monoclinic GeS2Se2Sn (space group Pm, no. 6)
functional: PBE+D3(BJ)
Hill shear modulus: 22.02 GPa
polycrystalline Young's modulus (Hill): 55.25 GPa
νH: 0.255

GaTaC2 (space group R3m), (11-20) surface, 5.2 Å film
functional: DFT-PBEsol
EA: 3.91 eV

monoclinic Ag5Li2(100) slab (space group C2/m, no. 12), film thickness 9.7 Å
functional: DFT-PBE
surface energy: 0.73 J/m2

HfTiGe2 (space group Amm2), (010) surface, 3.8 Å film
functional: r2SCAN+rVV10
electronic density of states near the Fermi level (within about 0.2 eV): 0.994 states/eV per atom

trigonal Al2As9Ga4In6N3 (space group P3m1, no. 156)
functional: DFT (LDA)
remark: doubtful: it includes the strain energy of another functional's geometry
formation energy from the elements: -0.13 eV atom⁻¹

TiSi3C4 (space group P3m1), (11-20) surface, 4.7 Å film
functional: DFT-HSE06
computed VBM–CBM gap: 0.49 eV

alpha-germanium(II) selenide (space group Pnma, no. 62), two-dimensional (2D) nanosheet, 1 ML
functional: PET-OMAD-S (machine-learned potential)
remark: doubtful: it includes the strain energy of another functional's geometry
formation energy from the elements: -0.17 eV atom⁻¹

monoclinic BaCa2F8Sr (space group P2/m, no. 10)
functional: DFT-PBEsol
ΔE_mix vs. R-3m BaCaF4 and R-3m SrCaF4: 5.714 meV per atom